Within r²SCAN, a Ga atom (bonded to 4 O; 1.92 Å from the defect) at an O vacancy (charge +2; the missing O was bonded to 1 In, 2 Ga and 1 Zn; nearest metals Ga at 1.9 Å, Ga at 2.0 Å, Zn at 2.1 Å, In at 2.5 Å and Zn at 3.7 Å) in amorphous InGaZnO4 of low density (5.24 g/cm³) (remark: not checked against measurements; a learned potential made the glass; includes a lasting rearrangement of the glass; without the cell's charged background, about 0.2 eV higher per unit of positive charge; with the core hole its sign may differ) is found to have an initial-state contribution to the Ga 1s binding energy shift from the average over Ga atoms in the defect-free film of 0.03 eV and a Ga 1s binding energy shift without final-state effects, relative to the same atom in the absence of the defect of -0.06 eV.
A Ga atom (bonded to 4 O; 3.02 Å from the defect) at an O vacancy (charge +2; the missing O was bonded to 1 In, 2 Ga and 1 Zn; nearest metals Ga at 1.9 Å, Ga at 2.2 Å, Zn at 2.3 Å, In at 2.7 Å and Ga at 3.0 Å) in amorphous indium gallium zinc oxide with an atomic ratio of In:Ga:Zn = 2:3:1 was studied in r²SCAN (remark: not checked against measurements; a learned potential made the glass; without the cell's charged background, about 0.2 eV higher per unit of positive charge; with the core hole its sign may differ), where its initial-state contribution to the Ga 1s binding energy shift from the average over Ga atoms in the defect-free film equals 0.23 eV and its Ga 1s binding energy shift without final-state effects, relative to the same atom in the absence of the defect equals 0.11 eV.
A Ga atom (bonded to 4 O; 2.81 Å from the defect) at an O vacancy holding two H (charge +2; as one H on metal and a hydroxyl; the missing O was bonded to 1 In and 3 Zn; nearest metals Zn at 2.0 Å, Zn at 2.0 Å, In at 2.1 Å, Zn at 2.4 Å and Zn at 3.6 Å) in amorphous indium gallium zinc oxide with an atomic ratio of In:Ga:Zn = 1:1:2 was studied in r²SCAN (remark: not checked against measurements; a learned potential made the glass; without the cell's charged background, about 0.2 eV higher per unit of positive charge; with the core hole its sign may differ), where its initial-state contribution to the Ga 1s binding energy shift from the average over Ga atoms in the defect-free film equals 1.10 eV and its Ga 1s binding energy shift without final-state effects, relative to the same atom in the absence of the defect equals 0.30 eV.
A Ga atom (bonded to 4 O; 2.35 Å from the defect) at interstitial H (charge -1; as H on metal; nearest metals In at 1.8 Å, Ga at 2.4 Å, In at 2.6 Å, In at 3.2 Å and Zn at 3.4 Å) in amorphous indium gallium zinc oxide with an atomic ratio of In:Ga:Zn = 2:1:1 was studied in r²SCAN (remark: not checked against measurements; a learned potential made the glass; usually not the lowest form at this charge; includes a lasting rearrangement of the glass; without the cell's charged background, about 0.2 eV higher per unit of positive charge; with the core hole its sign may differ), where its initial-state contribution to the Ga 1s binding energy shift from the average over Ga atoms in the defect-free film equals 0.01 eV and its Ga 1s binding energy shift without final-state effects, relative to the same atom in the absence of the defect equals 0.16 eV.